Computed values

GGA-PBE gives altaite (PbTe) (-1.5% biaxial strain in the (110) plane) a lowest zone-center optical phonon frequency (negative if imaginary) of 22.85 cm^-1.

PET-OMat-S+D3(BJ) (machine-learned potential) predicts that ordered Mg$_{0.5}$Zn$_{0.5}$Se (P6$_3$mc) (+3.6% biaxial strain in the (0001) plane) has a lowest zone-center optical phonon frequency (negative if imaginary) of 35.40 cm^-1.

rev-vdW-DF2 predicts that ordered W$_{0.5}$Mo$_{0.5}$Te$_2$ (P$\bar{6}$m2) (+1.6% uniaxial strain along [1-100]) has a lowest zone-center optical phonon frequency (negative if imaginary) of 23.81 cm^-1.

LDA gives w-AlN (on the lattice of GaN) a lowest zone-center optical phonon frequency (negative if imaginary) of 236.8 cm^-1.

GFN1-xTB (tight binding) gives CuBr (Pa$\bar{3}$) (at 2 GPa) a lowest zone-center optical phonon frequency (negative if imaginary) of 26.48 cm^-1.

SevenNet-l3i5 (machine-learned potential) gives AgKH$_2$O$_2$ (Amm2) a lowest zone-center optical phonon frequency (negative if imaginary) of -321.7 cm^-1.

PET-MAD-S 1.6 (machine-learned potential) predicts that TaTe$_4$ (P4/mcc) (-3.6% biaxial strain in the (001) plane) has a lowest zone-center optical phonon frequency (negative if imaginary) of 51.75 cm^-1.

GGA-PBE predicts that dhcp Pd (P6$_3$/mmc) has a lowest zone-center optical phonon frequency (negative if imaginary) of 50.30 cm^-1.

MACE-MPA-0 (machine-learned potential) predicts that MnPd5Ni6 (P4/mmm) has a lowest zone-center optical phonon frequency (negative if imaginary) of 49.99 cm^-1.

PBE+D4 predicts that β-SbO2 (C2/c) (+3% uniaxial strain along [100]) has a lowest zone-center optical phonon frequency (negative if imaginary) of 77.17 cm^-1.

PET-OMat-S (machine-learned potential) predicts that ordered Mg$_{0.25}$Zn$_{0.75}$S (P3m1) has a lowest zone-center optical phonon frequency (negative if imaginary) of 53.96 cm^-1.

GGA-PBEsol gives ordered Na$_2$S$_{0.5}$Se$_{0.5}$ (P4/mmm) (-1% biaxial strain in the (001) plane) a lowest zone-center optical phonon frequency (negative if imaginary) of 115.6 cm^-1.

rev-vdW-DF2 gives ordered Si$_{0.5}$Ge$_{0.5}$ (P3m1) a lowest zone-center optical phonon frequency (negative if imaginary) of 54.90 cm^-1.

GGA-PBE gives zincblende CdSe (F$\bar{4}$3m) (+3% uniaxial strain along [001]) a lowest zone-center optical phonon frequency (negative if imaginary) of 152.9 cm^-1.

MACE-MPA-0 (machine-learned potential) gives BiFePb$_2$O$_6$ (Fm$\bar{3}$m) (remark: not the ground state) a lowest zone-center optical phonon frequency (negative if imaginary) of -189.5 cm^-1.

r²SCAN gives GaB$_4$P$_4$As (R3m) a lowest zone-center optical phonon frequency (negative if imaginary) of 87.89 cm^-1.

LDA gives Tl2ClBr (P4/mmm) a lowest zone-center optical phonon frequency (negative if imaginary) of 10.40 cm^-1.

PET-OMAD-S (machine-learned potential) gives VGaS$_4$ (Cmmm) a lowest zone-center optical phonon frequency (negative if imaginary) of -85.06 cm^-1.

r²SCAN gives MgZnO2 (Cmmm) (+1.6% biaxial strain in the (001) plane) a lowest zone-center optical phonon frequency (negative if imaginary) of 77.46 cm^-1.

MACE-MPA-0 (machine-learned potential) predicts that Ni$_6$FeMn (Cmmm) has a lowest zone-center optical phonon frequency (negative if imaginary) of 142.1 cm^-1.

PET-OMat-S (machine-learned potential) predicts that NiCu2Al6 (P-3m1) has a lowest zone-center optical phonon frequency (negative if imaginary) of 85.83 cm^-1.

MACE-MPA-0 (machine-learned potential) predicts that MgB2 (P6/mmm) (on the lattice of AlB2) has a lowest zone-center optical phonon frequency (negative if imaginary) of 422.9 cm^-1.

PET-OMat-S+D3(BJ) (machine-learned potential) predicts that Mg$_2$AsCl (R3m) has a lowest zone-center optical phonon frequency (negative if imaginary) of 62.14 cm^-1.

MACE-MPA-0+D3(BJ) (machine-learned potential) gives ZnHg$_2$STe$_2$ (P3m1) a lowest zone-center optical phonon frequency (negative if imaginary) of 14.68 cm^-1.